Simulation summary

Task: estimate the r2SCAN on HSE06 geometries result for Ba on Hf's site next to F on O's site in monoclinic HfO2 [P21/c] (charge 0, spin 1/2, on the O site with 3 Hf at a mean 2.08 Å, about C1 symmetry, nucleus: Ba with 1 F at 2.40 Å and 7 O at 2.40 to 3.25 Å, part of the defect, 4.43 Å from the atom with the most spin) (remark: this charge is never the stable one).
Answer: ¹³⁷Ba nuclear quadrupole coupling constant -116 MHz and spin-up minus spin-down electron count in the atom's Voronoi cell 0.024 electrons